Calculated properties

With r²SCAN, we obtain for interstitial C in Zn4SeS3 in P-43m (an ordered alloy) (remark: the spin is unsure; a lower state may be missing) a N_unpaired (q = +2) of 0.0, a N_unpaired (q = +1) of 1, a N_unpaired (q = 0) of 2, a N_unpaired (q = -1) of 1, a μ_C in the PAW sphere at defect charge state q = +1 of 0.19 μB and a μ_C in the PAW sphere at defect charge state q = 0 of 0.60 μB.